{"compound": "wurtzite ZnO", "system": "N-on-O substitution paired with the Zn vacancy, charge 0, spin 1/2, about C1 symmetry, nucleus: Zn with 4 O at 1.94 to 2.06 Å, 2.89 Å from the atom with the most spin", "method": "r2SCAN on HSE06 geometries", "remark": "this charge is never the stable one; the isotropic part lacks core polarization", "isotropic part of the zinc-67 hyperfine coupling [MHz]": -0.04, "axial hyperfine parameter b(⁶⁷Zn) (where A∥ = a + 2b) [MHz]": 0.81}
{"compound": "InGaZnO4", "space_group": "P2/m", "system": "interstitial O, Ga and Zn ordered in rows, charge -1, spin 1/2, about Cs symmetry, nucleus: Zn with 5 O at 1.96 to 2.15 Å, 1.96 Å from the atom with the most spin, mean of 2 alike", "method": "PBEsol on HSE06 geometries", "remark": "this charge is never the stable one; the state is in doubt; the isotropic part lacks core polarization", "isotropic part of the zinc-67 hyperfine coupling [MHz]": -15.6, "axial hyperfine parameter b(⁶⁷Zn) (where A∥ = a + 2b) [MHz]": 0.67}
{"compound": "diamond cubic Si", "space_group": "Fd-3m", "system": "Zn on Si's site next to interstitial H, charge 0, spin 1/2, about C1 symmetry, nucleus: Zn with 1 H at 1.75 Å and 3 Si at 2.33 to 2.39 Å, part of the defect, 2.39 Å from the atom with the most spin", "method": "r2SCAN on HSE06 geometries", "remark": "probably depends on the cell's size; the isotropic part lacks core polarization", "isotropic part of the zinc-67 hyperfine coupling [MHz]": -15.1, "axial hyperfine parameter b(⁶⁷Zn) (where A∥ = a + 2b) [MHz]": 8.78}